Computed values

r²SCAN gives SrIrPtAl2 (P4/nmm) an unscreened plasma frequency of 4.46 eV, a Fermi velocity vF (rms) of 6.30 ×10⁵ m/s, a ρλ of 16.0 ×10⁻¹⁶ Ω m², a minimum plasma frequency of 3.12 eV, a maximum Drude plasma frequency of 5.00 eV and a resistivity scaling figure of merit ρλ for the best axis of 12.7 ×10⁻¹⁶ Ω m².
HSE06 predicts that BaAgAmS3 (C2/m) has a computed smallest valence-to-conduction band separation at the same k-point of 1.37 eV.
r2SCAN+rVV10 shifted to the HSE06 gap gives Rb6HgS4 (P63mc) an ordinary refractive index at 589 nm of 2.10 and an index of refraction for c-polarized light (589 nm) of 2.08.
r2SCAN+U gives UMoO5 (Pcca) an incompressibility of 164 GPa.
r²SCAN gives Ca2Ir2In3Al (Cm) a small-sphere absorption in water over the 400–700 nm range of 19 μm²/μm³ and a small-sphere absorption in water over the 700–1350 nm range of 6.4 μm²/μm³.
r²SCAN predicts that NiRh2Ir (I4/mmm) has a bare Drude plasma energy of 4.79 eV, a smallest principal value of unscreened ħω_p of 3.72 eV, a localised surface plasmon Q factor (−ε1/ε2) for 633 nm light of 0.81, a solar-weighted absorptance of an optically thick sample of 21 %, a daylight transmittance of a 10 nm film of 9 % and a bandwidth of hyperbolic dispersion of 0.00 eV.
HSE06 gives Tl2TcClF5 (I4mm) a computed smallest valence-to-conduction band separation at the same k-point of 3.94 eV.
r2SCAN+rVV10 gives AgSnSbSe3 (P21/m) a magnitude of the Sb quadrupole coupling constant of 92.7 MHz and a frequency of the uppermost Sb NQR line of 27.6 MHz.
r²SCAN gives Sr3AuIn (C2/m) an elastic constant C44 of 17.8 GPa, an elastic constant C55 of 11.7 GPa, an elastic constant C66 of 14.4 GPa, an elastic constant C15 of -3.0 GPa, an elastic constant C25 of 0.5 GPa and an elastic constant C35 of 0.8 GPa.
r2SCAN+rVV10 predicts that La6GeSb2Se3 (C2/m) has a bandwidth of hyperbolic dispersion of 0.00 eV and an average imaginary part of the interband relative permittivity (800–2500 nm) of 2.9.
r2SCAN+SOC predicts that YHfSbO6 (P-31c) has a r²SCAN bandgap including SOC of 4.37 eV.
r²SCAN gives Rb4NpO5 (I4) a formation energy relative to the convex hull of 7 meV per atom, a crystal binding energy relative to isolated atoms of 4.43 eV per atom, a theoretical density of 5.29 g/cc and an E_form (SOC) of -2.301 eV per atom.